DFT results

Task: estimate the r²SCAN with half a core hole result for an O atom (of a hydroxyl; neighbours Ga at 1.95 Å (which has 4 O), In at 2.24 Å (6 O), In at 2.57 Å (5 O); H at 0.969 Å; 0.97 Å from the defect) at interstitial H (charge +1; as a hydroxyl; nearest metals Ga at 2.5 Å, In at 2.6 Å, In at 2.8 Å, Zn at 2.8 Å and Ga at 2.8 Å) in InGaZnO4 with an amorphous structure (remark: such values missed their lab check; a learned potential made the glass).
Answer: O K-edge absorption onset shift relative to the same atom without the defect 2.27 eV and O K-edge absorption centroid shift relative to the same atom without the defect 1.25 eV

Task: estimate the transition-state theory on r²SCAN+rVV10 result for the reaction O-SiMe2(NMe2)* + O3 → O-SiMe(NMe2)(CH2-OOOH)* (oxidant's insertion; following O-H* + SiMe2(NMe2)2 → O-SiMe2(NMe2)* + HNMe2; the grafted Si is bonded to one O of the surface) on α-cristobalite SiO2(101) surface with a single-silanol density of 4.9 nm⁻² (in-plane supercell area 1.63 nm²) (remark: not checked against measurements; an electron probably moves on adsorption; one determinant describes ozone poorly; the surface has already gained unpaired spins).
Answer: log10[k(100 °C)/s⁻¹], starting from the adsorbed state 2.5, log10[k(200 °C)/s⁻¹], starting from the adsorbed state 4.8, log10[k(300 °C)/s⁻¹], starting from the adsorbed state 6.3 and log10[k(400 °C)/s⁻¹], starting from the adsorbed state 7.4